MoSTe, Bi replacing Te (Bi_Te) in a sheet, 1 in 12 by PBEsol → substitution energy 1.4 eV
trigonal ordered Mg0.25Zn0.75O in P3m1, Cu replacing Mg (Cu_Mg), 1 in 4 by r2SCAN → substitution energy 5.1 eV
tetragonal As2In3Sb in I-4m2, Ge replacing Sb (Ge_Sb), 1 in 5 by PBE (remark: doubtful) → substitution energy 0.8 eV
Ta2W in P4/mmm, V substituting for Ta (next to 8 Ta), 1 in 16 by PBE → substitution energy 0.2 eV
monoclinic ordered In0.5Ga0.5Sb in Cm, Te replacing Sb (Te_Sb) (next to 1 Ga and 3 In), under +2% of biaxial strain in the (11-20) plane ({110} on the underlying cubic axes), 1 in 18 by PBE+D4 (remark: doubtful: it includes the strain energy of another functional's geometry) → substitution energy -0.3 eV
triclinic Al2GaP3 in P1, Ge replacing Al (Ge_Al) (site 2 of 4), 1 in 8 by MACE-MPA-0 (machine-learned potential) → substitution energy 1.5 eV
hexagonal CuS2Ta in P6_3mc, Zr replacing Ta (Zr_Ta), 1 in 8 by MACE-MPA-0 (machine-learned potential) → substitution energy -0.9 eV
Ge3Si7 in C2, In substituting for Ge (site 1 of 2), 1 in 9 by PBE → substitution energy 1.3 eV
trigonal ordered Sn0.125Ge0.625Si0.25 in P3m1, As replacing Si (As_Si) (site 2 of 2), 1 in 8 by r2SCAN (remark: doubtful: it includes the strain energy of another functional's geometry) → substitution energy 0.3 eV
hexagonal BaPtSb in P-6m2, Pb replacing Sb (Pb_Sb), 1 in 8 by revPBE (remark: doubtful: it includes the strain energy of another functional's geometry) → substitution energy 1.2 eV
CSi7 in Amm2, As substituting for C, 1 in 4 by PET-OMat-S (machine-learned potential) → substitution energy -1.8 eV
monoclinic IrO8Rh3 in C2/m, Al replacing Rh (Al_Rh) (site 1 of 2), 1 in 6 by r2SCAN (remark: doubtful: it includes the strain energy of another functional's geometry) → substitution energy -5.2 eV
beta-NaFeO2-type GaLiSe2, Br replacing Se (Br_Se) (site 1 of 2), 1 in 16 by PBEsol → substitution energy 0.8 eV
hexagonal As2In2Sr in P6_3/mmc, Si replacing As (Si_As), 1 in 12 by MACE-MPA-0 (machine-learned potential) → substitution energy 1.4 eV
tetragonal CoSi2 in I4/mmm, Sn replacing Si (Sn_Si), under -1.2% of biaxial strain in the (001) plane, 1 in 16 by SCAN (remark: doubtful: it includes the strain energy of another functional's geometry) → substitution energy 1.8 eV
monoclinic AlAs3GaIn in Cm, Sn replacing Ga (Sn_Ga) (site 2 of 2), 1 in 6 by PBE (remark: doubtful: it includes the strain energy of another functional's geometry) → substitution energy 1.2 eV
cubic Li3Te3Tl in Pm-3m, Pb replacing Tl (Pb_Tl), 1 in 8 by r²SCAN+rVV10 (remark: doubtful) → substitution energy -0.3 eV
hexagonal AlCNbTi in P-6m2, Sn replacing Al (Sn_Al) (next to 6 Al and 6 Nb), 1 in 8 by PET-OMAD-S (machine-learned potential) → substitution energy 0.2 eV
CuPt-ordered In0.5Al0.5P in R3m, Pb replacing In (Pb_In), 1 in 7 by SevenNet-0 (machine-learned potential) → substitution energy 1.2 eV
monoclinic ordered Hf0.5Zr0.5Br4 in P2, Se replacing Br (Se_Br) (site 2 of 4), 1 in 32 by PET-OMat-S+D3(BJ) (machine-learned potential) → substitution energy 2.5 eV
orthorhombic ordered Ge0.5Si0.5O2 in C222_1, Ag replacing Si (Ag_Si), 1 in 4 by RPBE (remark: doubtful: it includes the strain energy of another functional's geometry) → substitution energy 10.3 eV
orthorhombic KLaO6Ti2 in Pmm2, P replacing O (P_O) (site 4 of 4), 1 in 24 by PBEsol → substitution energy 8.0 eV
CuAl3 in C2/m, Sn substituting for Al (next to 9 Al and 3 Cu), 1 in 27 by PBEsol (remark: doubtful) → substitution energy 0.8 eV
rhombohedral ordered Ge0.875Si0.125 in R3, B replacing Si (B_Si), 1 in 4 by PBE (remark: doubtful: it includes the strain energy of another functional's geometry) → substitution energy 0.7 eV
In4Al2PSb5 in P3m1, Se substituting for Sb (site 1 of 5), 1 in 15 by PBEsol → substitution energy -0.5 eV
orthorhombic O8Ti3W in Cmmm, vanadium replacing Ti (site 1 of 2), 1 in 6 by r2SCAN (remark: doubtful: it includes the strain energy of another functional's geometry) → substitution energy 1.3 eV
trigonal MoN in P3m1, P replacing N (P_N), 1 in 18 by PBE → substitution energy 0.9 eV
trigonal ordered Ge0.25Si0.75 in P3m1, P replacing Si (P_Si) (site 5 of 9), 1 in 27 by PBE → substitution energy 0.5 eV
orthorhombic ordered Sc0.75In0.25N in Cmmm, Sn replacing In (Sn_In), 1 in 4 by MACE-MPA-0 (machine-learned potential) → substitution energy 0.8 eV
hexagonal NTa in P6_3/mmc, P replacing N (P_N), 1 in 18 by SevenNet-l3i5 (machine-learned potential) → substitution energy 1.7 eV
hexagonal ordered MoS1.5Se0.5 in P-6m2, Fe replacing Mo (Fe_Mo) (site 1 of 3), 1 in 12 by MACE-MPA-0+D3(BJ) (machine-learned potential) → substitution energy 2.1 eV
MgZnSe2 in P3m1, Al substituting for Zn, 1 in 9 by PET-OMat-S (machine-learned potential) → substitution energy 0.4 eV